DFT results

At the r²SCAN+rVV10 level, the rubidium silver strontium bromide Rb2Ag2SrBr6 (C2/m) shows an E_f of -1.48 eV atom⁻¹.

At the r2SCAN level, intermetallic Ag3Sn (Imm2) shows a worst-axis resistivity scaling figure of merit ρ0 × λ of 13.0 ×10⁻¹⁶ Ω m².